formula & case & method & remark & result \\
\hline
clean Ir(100) surface after uptake of 6.8 Br atoms/nm² & 1.18 nm² surface cell & r2SCAN+rVV10 & - & average Bader charge on added Br atoms coordinated to 2 Ir -0.26 e; average Br-Ir distance for added Br with 2 bonded Ir neighbors 2.526 Å \\
S/TiN(100) with 11.2 S atoms nm⁻² adsorbed on the originally clean surface & 0.71 nm² surface cell & r2SCAN+rVV10 & a rebuilt layer, which a real surface needn't reach & average Bader charge on added S atoms coordinated to 3 Ti -0.82 e; average S-Ti distance for added S with 3 bonded Ti neighbors 2.433 Å \\
clean Ag(111) surface after uptake of 10.4 N atoms/nm² & 0.86 nm² surface cell & r2SCAN+rVV10 & a rebuilt layer, which a real surface needn't reach & mean q$_{Bader}$ of added N (bound to 6 Ag, at least one of them > 0.6 Å above the N) -1.08 e; average bond distance r(N–Ag) for added N located more than 0.6 Å below the topmost of its 6 bonded Ag 2.146 Å \\
rearranged form of fluorinated α-Al2O3(1-102), with terminal F and bridging F, after adsorbing 6.6 HF per nm² & 1.22 nm² surface cell & r2SCAN+rVV10 & a rebuilt layer, which a real surface needn't reach & average Bader charge on added H atoms coordinated to 1 O 0.65 e; average H-O distance for added H with 1 bonded O neighbors 0.980 Å \\